Q: What does r2SCAN give for SnCrKS4 [Pm]?
A: The K root mean square displacement (1D RMSD) at 298 K is 0.177 Å, the Cr root mean square displacement (1D RMSD) at 298 K is 0.088 Å, the Sn root mean square displacement (1D RMSD) at 298 K is 0.097 Å and the S root mean square displacement (1D RMSD) at 298 K is 0.097 Å.

Q: What does r2SCAN+rVV10 and r2SCAN give for 4H-SnS2 [P63mc]?
A: The peak center of the strongest Raman line is 317 1/cm, the strongest Raman peak area as % of total spectral area is 98, the scattering efficiency per unit path length and solid angle of the strongest Raman peak is 6100 ×10⁻⁹ per cm per sr, the Raman scattering efficiency integrated over the whole spectrum is 6200 ×10⁻⁹ per cm per sr and the orientationally averaged clamped-ion permittivity is 6.65.
When SnS2 (P-3m1) is measured, the electronic permittivity is 7.6 (in the basal plane, infrared reflectivity).